Calculated properties

* ZrNi2Al5(116) surface in I4/mmm, treated as non-magnetic: DFT (r2SCAN) WF 4.22 eV
* TiSi–GaP(110) interface: r2SCAN with HSE06 band edges (remark: this method failed a lab check: a barrier's change between two contacts on one III–V crystal; this method failed a lab check: a barrier's change between two nitrides or other such compounds on Si or Ge) electron Schottky barrier 1.00 eV, hole Schottky barrier 1.23 eV
* orthorhombic SrGd2O4(001) on a cubic Ge(110) substrate, coincidence cell 2: r2SCAN+rVV10 with HSE06 band edges (remark: 4f levels left out) hole barrier from SrGd2O4 into Ge -3.68 eV, electron barrier from Ge into SrGd2O4 0.735 eV
* wurtzite zinc selenide: DFT (r2SCAN) E_f -0.85 eV per atom; vs experiment: ZnSe (zincblende, F-43m): formation enthalpy -163.2 kJ/mol (300 K)
* I4/mmm Pt2Si(101) on P42/mnm IrO2(101): r2SCAN+rVV10 interfacial work of separation 1.87 J/m2, shortest interfacial contact distance 1.67 Å, CPD -0.352 eV
* tetragonal InGaAs2(112) [zincblende (110)] on a tetragonal CuInSe2(110) substrate, coincidence cell 2: r2SCAN+rVV10 with HSE06 band edges hole barrier from InGaAs2 into CuInSe2 0.348 eV, electron barrier from CuInSe2 into InGaAs2 0.166 eV
* LaOI/MoSTe van der Waals heterostructure: HSE06 with r2SCAN's spin-orbit shift computed Eg(MoSTe) 1.49 eV, computed Eg(LaOI) 4.50 eV
* hexagonal La(0001) grown on cubic CaO(100): r2SCAN+rVV10 (remark: this method failed a lab check: work of separation) interfacial work of separation 0.749 J/m2